We ran DFT (PBEsol) on As-site Si (next to 1 Ga and 3 In) in rhombohedral In₂Ga₂BAs₅ [R3m] (dopant: Si, 20%) and found that its density of states within about 0.4 eV of the Fermi level is 0.159 states/eV per atom.